Calculated properties

[DFT-HSE06] Al₄Cu₂AsPSe₄ in C222, orthorhombic (remark: doubtful: it includes the strain energy of another functional's geometry): enthalpy of mixing ΔH_mix from the I4̄m2 end members CuAl₂AsSe₂ and CuAl₂PSe₂ = 0.489 meV per atom